Simulation summary

With DFT-r2SCAN, we obtain for interstitial H (charge +1) in amorphous In-Ga-Zn oxide (In:Ga:Zn = 4:1:1) (remark: not checked against measurements; a learned potential made the glass; with the core hole its sign may differ; some sites aren't minima in HSE06; some sites include a lasting rearrangement of the glass) a scatter (1σ) of the initial-state O 1s binding-energy shift among 30 sites, each averaged over the non-hydroxyl O within 4 Å of the defect, relative to the same atoms without it of 0.08 eV.
Calculations on interstitial H (charge -1; with two electrons trapped on metals) in a-InGaZnO (In:Ga:Zn = 2:1:2) with DFT-r2SCAN (remark: not checked against measurements; a learned potential made the glass; with the core hole its sign may differ; most sites may ionize in a larger cell; some sites aren't minima in HSE06; most sites include a lasting rearrangement of the glass; most sites are probably less stable than at charge +1) yield a scatter (1σ) of the initial-state O 1s binding-energy shift among 30 sites, each averaged over the non-hydroxyl O within 4 Å of the defect, relative to the same atoms without it of 0.09 eV.
With DFT-r2SCAN, we obtain for interstitial H (charge -1; with two electrons trapped on metals) in a-InGaZnO (In:Ga:Zn = 1:1:4) (remark: not checked against measurements; a learned potential made the glass; with the core hole its sign may differ; most sites may ionize in a larger cell; some sites aren't minima in HSE06; some sites include a lasting rearrangement of the glass; most sites are probably less stable than at charge +1) a scatter (1σ) of the initial-state O 1s binding-energy shift among 26 sites, each averaged over the non-hydroxyl O within 4 Å of the defect, relative to the same atoms without it of 0.11 eV.